First-principles data

r2SCAN+U gives the (001) surface of AgCoF₅ (space group C2/c) (terminated by a half layer of F, with F and F beneath) an energy of filled surface states above the top of the valence band of 0.16 eV and an azimuthally averaged tensile surface stress of 0.3 N/m.
r2SCAN predicts that the (10-3) surface of BaY₂Si₂O₇F₂ (space group P-1) (terminated by a half layer of O, with a half layer of O and F beneath) has an energy of filled surface states above the top of the valence band of 0.72 eV, a surface LUMO depth below the bulk conduction band minimum of 0.39 eV and an azimuthally averaged tensile surface stress of 1.9 N/m.
r2SCAN predicts that the (110) surface of SrCu₂O₄ (space group I4₁/a) (terminated by a half layer of Sr, with O beneath) has an energy of filled surface states above the top of the valence band of 0.41 eV, a surface LUMO depth below the bulk conduction band minimum of 0.30 eV and an azimuthally averaged tensile surface stress of 1.2 N/m.
r2SCAN gives the (011) surface of antimony dioxide (SbO₂) (space group Pnna) (terminated by 0.5 O (out of 2 O), with a half layer of Sb, 1.5 O (out of 2 O) and Sb beneath) an energy of filled surface states above the top of the valence band of 0.40 eV and an azimuthally averaged tensile surface stress of -0.6 N/m.
r2SCAN gives the (11-1) surface of K₄B₁₀O₁₅(OH)₄ (space group C2/c) (K-terminated, with a half layer of K₂H₂ and O beneath) an energy of filled surface states above the top of the valence band of 0.98 eV and an azimuthally averaged tensile surface stress of 0.2 N/m.
r2SCAN+U+rVV10 gives the (11-1) surface of nickel(II) perrhenate (NiRe₂O₈) (space group C2/m) (O-terminated, with O and O beneath) an energy of filled surface states above the top of the valence band of 0.11 eV and an azimuthally averaged tensile surface stress of -0.1 N/m.
r2SCAN predicts that the (211) surface of LiSr₄B₃N₆ (space group Im-3m) (terminated by a half layer of N, with a half layer of Sr₂B₂, N, a half layer of N and LiSr₂B beneath) has an energy of filled surface states above the top of the valence band of 0.24 eV, a surface LUMO depth below the bulk conduction band minimum of 0.11 eV and an azimuthally averaged tensile surface stress of 0.1 N/m.
r2SCAN+rVV10 predicts that the (11-20) surface of CsMgBr3 (space group P63/mmc) (ending in Br over CsMgBr) has an energy of filled surface states above the top of the valence band of 0.28 eV and an azimuthally averaged tensile surface stress of -0.1 N/m.
r2SCAN predicts that the (001) surface of spinel Cu2GeO4 (space group I41/amd) (ending in half a plane of Cu over 2 O) has an energy of filled surface states above the top of the valence band of 0.57 eV and an azimuthally averaged tensile surface stress of -1.0 N/m.
r2SCAN gives the (210) surface of Sr₂BN₂I (space group P2₁/m) (terminated by 2 N, with SrN₂ beneath) an energy of filled surface states above the top of the valence band of 0.30 eV and an azimuthally averaged tensile surface stress of -0.1 N/m.
r2SCAN gives the (100) surface of Cu₂Te₂O₅Cl₂ (space group P-4) (terminated by a half layer of O, with Cl beneath) an energy of filled surface states above the top of the valence band of 0.17 eV, a surface LUMO depth below the bulk conduction band minimum of 0.34 eV and an azimuthally averaged tensile surface stress of 0.2 N/m.
r2SCAN predicts that the (10-10) surface of KNaTeO3·3H2O (space group P31c) (ending in 2 O over H) has an energy of filled surface states above the top of the valence band of 0.13 eV and an azimuthally averaged tensile surface stress of 0.4 N/m.
r2SCAN+rVV10 gives the (011) surface of C₆H₁₂N₂O₆P₂Zn₂ (space group P2₁/c) (terminated by a half layer of C, with ONH₃ beneath) an energy of filled surface states above the top of the valence band of 0.27 eV, a surface LUMO depth below the bulk conduction band minimum of 2.02 eV and an azimuthally averaged tensile surface stress of -0.3 N/m.
r2SCAN gives the (100) surface of CuCdF₄ (space group I4/mcm) (terminated by 2 F, with CuCd beneath) an energy of filled surface states above the top of the valence band of 0.12 eV and an azimuthally averaged tensile surface stress of 0.5 N/m.
r2SCAN+U predicts that the (11-1) surface of RbVF₄·2H₂O (space group C2/c) (Rb-terminated, with H beneath) has an energy of filled surface states above the top of the valence band of 0.15 eV and an azimuthally averaged tensile surface stress of -0.1 N/m.
r2SCAN+U predicts that the (011) surface of ZnFe2(AsO4)2(OH)2 (space group P21/c) (ending in O over half a plane of Zn and OH) has an energy of filled surface states above the top of the valence band of 0.71 eV and an azimuthally averaged tensile surface stress of 0.3 N/m.
r2SCAN predicts that the (001) surface of orthorhombic LaScO3 (space group Pnma) (ending in 2 O over O) has an energy of filled surface states above the top of the valence band of 0.10 eV, a surface LUMO depth below the bulk conduction band minimum of 0.24 eV and an azimuthally averaged tensile surface stress of 2.7 N/m.
r2SCAN predicts that the (001) surface of PbAlO(BO3) (space group Pnma) (ending in O over Pb, B, 2 O, O and 2 Al) has an energy of filled surface states above the top of the valence band of 1.37 eV and an azimuthally averaged tensile surface stress of -0.5 N/m.
r2SCAN gives the (01-1) surface of In2O(PO4) (space group P-1) (ending in O over O and In) an energy of filled surface states above the top of the valence band of 0.21 eV and an azimuthally averaged tensile surface stress of 0.0 N/m.
r2SCAN+rVV10 gives the (010) surface of Sr₃SbP (space group Pnma) (terminated by a half layer of SrSb, with Sr beneath) an energy of filled surface states above the top of the valence band of 0.41 eV, a surface LUMO depth below the bulk conduction band minimum of 0.43 eV and an azimuthally averaged tensile surface stress of 0.0 N/m.
r2SCAN predicts that the (10-14) surface of magnesium hafnate (MgHfO₃) (space group R-3) (terminated by a half layer of O, with 2 O and MgHf beneath) has an energy of filled surface states above the top of the valence band of 0.71 eV, a surface LUMO depth below the bulk conduction band minimum of 0.23 eV and an azimuthally averaged tensile surface stress of 1.4 N/m.
r2SCAN+U predicts that the (101) surface of Mg₄NiO₅ (space group C2/m) (Mg₄NiO₅-terminated, with Mg₄NiO₅ beneath) has an energy of filled surface states above the top of the valence band of 0.20 eV, a surface LUMO depth below the bulk conduction band minimum of 0.73 eV and an azimuthally averaged tensile surface stress of 3.5 N/m.
r2SCAN predicts that the (0001) surface of Y2(SO4)3 (space group R-3c) (ending in Y over 3 O) has an energy of filled surface states above the top of the valence band of 0.35 eV, a surface LUMO depth below the bulk conduction band minimum of 2.21 eV and an azimuthally averaged tensile surface stress of 0.1 N/m.
r2SCAN gives the (311) surface of Ba₂HfSnO₆ (space group Fm-3m) (terminated by a half layer of Sn, with BaO₃ beneath) an energy of filled surface states above the top of the valence band of 0.56 eV, a surface LUMO depth below the bulk conduction band minimum of 0.43 eV and an azimuthally averaged tensile surface stress of 0.2 N/m.
r2SCAN gives the (100) surface of Sr₂SnS₅ (space group P2₁2₁2) (terminated by a half layer of Sr₂S₂, with S beneath) an energy of filled surface states above the top of the valence band of 0.28 eV, a surface LUMO depth below the bulk conduction band minimum of 0.17 eV and an azimuthally averaged tensile surface stress of 0.3 N/m.
r2SCAN gives the (001) surface of Cs4B9S9 (space group P-1) (ending in Cs over S and Cs) an energy of filled surface states above the top of the valence band of 0.20 eV and an azimuthally averaged tensile surface stress of 0.0 N/m.
r2SCAN gives the (11-20) surface of Sr₇Hf(BO₃)₆ (space group R-3) (O-terminated, with a half layer of Sr and Sr beneath) an energy of filled surface states above the top of the valence band of 0.35 eV and an azimuthally averaged tensile surface stress of 0.6 N/m.
r2SCAN gives the (100) surface of Lu2Ge2O7 (space group P41212) (ending in O over O, O and LuGeO) an energy of filled surface states above the top of the valence band of 2.62 eV and an azimuthally averaged tensile surface stress of 0.5 N/m.
r2SCAN+rVV10 predicts that the (10-1) surface of KLi₂(OH)₃ (space group P2₁/m) (H-terminated, with KH beneath) has an energy of filled surface states above the top of the valence band of 0.22 eV and an azimuthally averaged tensile surface stress of 0.2 N/m.
r2SCAN gives the (110) surface of Mg2(BO3)F (space group Pnma) (ending in half a plane of O over B) an energy of filled surface states above the top of the valence band of 0.34 eV, a surface LUMO depth below the bulk conduction band minimum of 0.68 eV and an azimuthally averaged tensile surface stress of 1.2 N/m.
r2SCAN predicts that the (010) surface of SrPt2S4 (space group P21/m) (ending in half a plane of PtS2 over SrPtS2, PtS2 and SrPtS2) has an energy of filled surface states above the top of the valence band of 0.31 eV, a surface LUMO depth below the bulk conduction band minimum of 0.25 eV and an azimuthally averaged tensile surface stress of 0.2 N/m.
r2SCAN+rVV10 gives the (100) surface of Mg₂Sn₂As₃P (space group C2) (terminated by a half layer of As, with MgSn beneath) an energy of filled surface states above the top of the valence band of 0.27 eV, a surface LUMO depth below the bulk conduction band minimum of 0.19 eV and an azimuthally averaged tensile surface stress of 1.0 N/m.